Computed values

formula, case, functional, remark, c-axis longitudinal acoustic velocity with piezoelectric stiffening [km/s]
wurtzite ZnO co-doped with Na (4.17% of cation sites) and In (4.17% of cation sites), "stress-free, one quasi-random Zn44Na2In2O48 cell", PBEsol, not checked against measurements, 6.13
wurtzite GaN doped with 8.33% Gd on the cation sites, "(0001) film at +2% biaxial strain, one quasi-random Ga44Gd4N48 cell", LDA, not checked against measurements, 7.15
"Ti/C co-substituted wurtzite Al0.67Sc0.33N (8.33% of cation sites Ti, 8.33% of anion sites C)", "stress-free, one quasi-random Al28Sc16Ti4C4N44 cell", r2SCAN+rVV10, -, 8.44
wurtzite GaN doped with 8.33% Fe on the cation sites, "stress-free, one quasi-random Ga44Fe4N48 cell", r2SCAN, not checked against measurements, 8.04